{"compound": "subsurface interstitial F under the Si-terminated tetragonal WSi2(112) surface", "system": "the most weakly bound atom of an adsorbed layer of 4.8 F atoms/nm² (4 per cell), with the others left on the surface, most stable site 2.15 to 4.3 Å deep", "method": "RPBE on rescaled rev-vdW-DF2 geometries", "remark": "the same calculation in rev-vdW-DF2 missed its lab check on pure metals; metastable, as a structure with a displaced host atom lies lower", "ΔE relative to on-surface F [eV]": 6.29}
{"compound": "interstitial fluorine impurity just beneath the (110) face of copper", "system": "1.8 F/nm², most stable site at a depth of 2.15–4.3 Å", "method": "r²SCAN+rVV10 on rescaled rev-vdW-DF2 geometries", "remark": "the same calculation in rev-vdW-DF2 missed its lab check on pure metals; a whole plane shifted sideways, so it may depend on the slab's size; metastable, as a structure with a displaced host atom lies lower; reference state: has an imaginary mode, so a lower structure may lie near", "ΔE relative to on-surface F [eV]": 3.43}